{"compound": "Hg3Cd3S2Se4", "space_group": "#156", "system": "neutral V(Hg) (site 2 of 3), supercell of 36 atoms", "method": "DFT (PBEsol)", "remark": "doubtful", "total magnetic moment per cell [μB]": 0.418, "maximum local spin moment [μB]": 0.051}
{"compound": "W2SSe3", "space_group": "P3m1", "system": "neutral W-on-Se antisite (site 3 of 3), 24-atom cell", "method": "rev-vdW-DF2", "remark": "doubtful: the moment doesn't fit the electron count, so bands are partly filled on this k-mesh", "total magnetic moment per cell [μB]": 1.664, "maximum local spin moment [μB]": 0.931}
{"compound": "HfCl4", "space_group": "#2", "system": "neutral V(Cl) (1-fold site), supercell of 30 atoms", "method": "r2SCAN+rVV10", "total magnetic moment per cell [μB]": 1, "maximum local spin moment [μB]": 0.387}
{"compound": "Nb4Co4Sn3Pb", "space_group": "P-43m", "system": "neutral Nb vacancy (site 1 of 2), 24-atom cell", "method": "DFT-LDA", "total magnetic moment per cell [μB]": 0.926, "maximum local spin moment [μB]": 0.264}
{"compound": "ordered Sn0.75Ge0.25O2", "space_group": "#71", "system": "Bi(Sn) (site 2 of 2), 1/6 substitution", "method": "DFT (PBEsol)", "remark": "doubtful", "total magnetic moment per cell [μB]": 0.089, "maximum local spin moment [μB]": 0.017}
{"compound": "pyrophanite (TiMnO3)", "system": "neutral Ti(Mn), supercell of 40 atoms", "method": "mBJ", "total magnetic moment per cell [μB]": 3, "maximum local spin moment [μB]": 4.415}
{"compound": "ordered Mg0.5Zn0.5F2", "space_group": "#65", "system": "In(Zn), 1/4 substitution", "method": "DFT (PBE)", "remark": "doubtful: the moment doesn't fit the electron count, so bands are partly filled on this k-mesh", "total magnetic moment per cell [μB]": 0.531, "maximum local spin moment [μB]": 0.237}
{"compound": "Li3Cl2Br", "space_group": "#156", "system": "Se(Br) (site 1 of 2), with 25% selenium", "method": "DFT (r2SCAN)", "remark": "doubtful: the moment doesn't fit the electron count, so bands are partly filled on this k-mesh", "total magnetic moment per cell [μB]": 0.889, "maximum local spin moment [μB]": 0.536}
{"compound": "Al6GaAs7", "space_group": "#8", "system": "neutral V(As) (site 6 of 7), supercell of 42 atoms", "method": "RPBE", "remark": "doubtful", "total magnetic moment per cell [μB]": 1}
{"compound": "LiGaSSe", "space_group": "Pmn21", "system": "Pb substituting for Ga, 1 in 8", "method": "DFT (PBEsol)", "total magnetic moment per cell [μB]": 1, "maximum local spin moment [μB]": 0.175}
{"compound": "Mn3Nb3Li4Te2O16", "space_group": "#8", "system": "neutral V(O) (site 2 of 12), supercell of 28 atoms", "method": "DFT (r2SCAN)", "remark": "not the ground state; doubtful: the moment doesn't fit the electron count, so bands are partly filled on this k-mesh", "total magnetic moment per cell [μB]": 14.5, "maximum local spin moment [μB]": 4.106}
{"compound": "SiC", "space_group": "Amm2", "system": "V substituting for Si (next to 4 C), under +3% of biaxial strain in the (001) plane (on the ordered crystal's own axes), 1 in 16", "method": "DFT (PBE)", "total magnetic moment per cell [μB]": 1, "maximum local spin moment [μB]": 1.174}
{"compound": "ordered InTe0.5Se0.5", "space_group": "#186", "system": "Pb(In) (next to 1 In and 3 Te), 1/16 substitution", "method": "r2SCAN+D3(BJ)", "remark": "doubtful: the moment doesn't fit the electron count, so bands are partly filled on this k-mesh", "total magnetic moment per cell [μB]": 0.770, "maximum local spin moment [μB]": 0.118}
{"compound": "MgCdSSe", "space_group": "Pmm2", "system": "neutral Mg vacancy (site 1 of 3), 24-atom cell", "method": "DFT (PBEsol)", "remark": "doubtful: the moment doesn't fit the electron count, so bands are partly filled on this k-mesh", "total magnetic moment per cell [μB]": 0.762, "maximum local spin moment [μB]": 0.114}
{"compound": "Na3SbSe3", "space_group": "#198", "system": "neutral Se(Sb), supercell of 28 atoms", "method": "DFT (r2SCAN)", "total magnetic moment per cell [μB]": 1, "maximum local spin moment [μB]": 0.173}
{"compound": "NbTaAl2O8", "space_group": "#8", "system": "Zn(Al) (site 1 of 2), 1/6 substitution", "method": "r2SCAN+D3(BJ)-ATM", "total magnetic moment per cell [μB]": 1, "maximum local spin moment [μB]": 0.299}
{"compound": "CrSiTe3", "system": "neutral Cr vacancy in a sheet, 30-atom cell", "method": "DFT (r2SCAN)", "remark": "doubtful: the moment doesn't fit the electron count, so bands are partly filled on this k-mesh", "total magnetic moment per cell [μB]": 13, "maximum local spin moment [μB]": 3.323}
{"compound": "HfMnO3", "space_group": "#161", "system": "neutral V(Mn), supercell of 40 atoms", "method": "DFT-LDA", "total magnetic moment per cell [μB]": 3, "maximum local spin moment [μB]": 3.784}
{"compound": "AlGa3PSb3", "space_group": "#8", "system": "Ge(Ga) (next to 2 P and 2 Sb), with 8.33% germanium", "method": "hybrid DFT (HSE06)", "remark": "doubtful", "total magnetic moment per cell [μB]": 0.000, "maximum local spin moment [μB]": 0.000}
{"compound": "ZrSiO4", "space_group": "#5", "system": "Ga(Si), with 25% gallium", "method": "DFT (PBEsol)", "total magnetic moment per cell [μB]": 1, "maximum local spin moment [μB]": 0.372}
{"compound": "GaAlAs2", "space_group": "P1", "system": "neutral Ga vacancy (site 3 of 3), 36-atom cell", "method": "DFT (PBEsol)", "remark": "doubtful", "total magnetic moment per cell [μB]": 0.262, "maximum local spin moment [μB]": 0.036}
{"compound": "BaCO3", "space_group": "#12", "system": "B(C), with 16.7% boron", "method": "DFT (PBEsol)", "remark": "doubtful", "total magnetic moment per cell [μB]": 1, "maximum local spin moment [μB]": 0.167}
{"compound": "Mg6As2BiSb", "space_group": "#5", "system": "neutral V(As) (site 1 of 2), supercell of 30 atoms", "method": "DFT (r2SCAN)", "total magnetic moment per cell [μB]": 0.999, "maximum local spin moment [μB]": 0.071}
{"compound": "AlSb", "space_group": "#216", "system": "neutral V(Al), supercell of 32 atoms", "method": "mBJ", "remark": "doubtful: the moment doesn't fit the electron count, so bands are partly filled on this k-mesh", "total magnetic moment per cell [μB]": 1.889, "maximum local spin moment [μB]": 0.152}
{"compound": "Al5GaN6", "space_group": "#157", "system": "Pb(Al) (site 1 of 2), 1/15 substitution", "method": "DFT (r2SCAN)", "total magnetic moment per cell [μB]": 1, "maximum local spin moment [μB]": 0.192}
{"compound": "Mo3NbSe5Te3", "space_group": "#156", "system": "As(Se) (site 4 of 5), with 20% arsenic", "method": "DFT (PBE)", "total magnetic moment per cell [μB]": 0.000, "maximum local spin moment [μB]": 0.000}
{"compound": "O1-NiO2", "space_group": "#164", "system": "neutral F(i), supercell of 27 atoms", "method": "PBE+D3(BJ)", "total magnetic moment per cell [μB]": 0.968, "maximum local spin moment [μB]": 0.175}
{"compound": "Zr2GeSiO8", "space_group": "#82", "system": "neutral V(Zr) (site 2 of 2), supercell of 24 atoms", "method": "DFT (PBE)", "total magnetic moment per cell [μB]": 1.999, "maximum local spin moment [μB]": 0.747}
{"compound": "MgGeN2", "space_group": "#160", "system": "C(N) (next to 1 Ge), 1/32 substitution", "method": "DFT-LDA", "remark": "doubtful: the moment doesn't fit the electron count, so bands are partly filled on this k-mesh", "total magnetic moment per cell [μB]": 1.25, "maximum local spin moment [μB]": 0.722}
{"compound": "Sn4ZnMgO10", "space_group": "#38", "system": "N(O) (next to 3 Sn and 1 Zn), with 10% nitrogen", "method": "DFT (r2SCAN)", "total magnetic moment per cell [μB]": 0.999}
{"compound": "BiSbSTe2", "system": "neutral Sb(Te) (next to 2 Bi and 1 Sb) in a sheet, supercell of 20 atoms", "method": "DFT (PBEsol)", "remark": "doubtful: the moment doesn't fit the electron count, so bands are partly filled on this k-mesh", "total magnetic moment per cell [μB]": 0.664, "maximum local spin moment [μB]": 0.048}
{"compound": "L12 Fe3Pt", "space_group": "Pm-3m", "system": "neutral Fe vacancy, 32-atom cell", "method": "DFT (PBEsol)", "remark": "doubtful", "total magnetic moment per cell [μB]": 65.2}